Simulation summary

Task: estimate the r2SCAN result for a Ga vacancy with added H near the interface of amorphous SiO₂ on amorphous InGaZnO₄ (at a depth of 2.6 Å in amorphous InGaZnO₄ from interface 1) (remark: one site in one model; the defect moves or rebonds away from this site; includes a wider rearrangement of the stack; not checked against measurements).
Answer: binding energy (positive if bound) relative to interstitial H 6.0 Å into the amorphous InGaZnO4 (Fermi level at the VBM of amorphous InGaZnO4) 0.64 eV